Simulation summary

rev-vdW-DF2 predicts that the band of the Si-O stretch of OH bonded to Si (mixed with the antisymmetric Mo-O stretch of O bonded to Mo and Si; Si-O stretch of O bonded to Mo and Si; the lower in wavenumber of 2 such; one mode per cell) at the reacting site after the step O-H* + O-MoCl4* → (O)2MoCl3* + HCl (earlier: MoCl5 binds at O-H and loses Cl as HCl) on amorphous SiO2 with 4.1 OH per nm² (1.5 nm² cell) (remark: one small patch, and a learned potential made the glass; the product may have lower forms) has a d<sub>avg</sub> of the bonds involved in the stretching mode of 1.632 Å.